Simulation summary

When the (010) facet of FeNiB (space group Ima2, orthorhombic) (film thickness 10.0 Å) is calculated with DFT-PBEsol, the density of states within about 0.2 eV of the Fermi level is 0.787 states/eV per atom, the spin polarisation near the Fermi level is -43.55 % and the largest spin moment on one atom is 2.406 μB.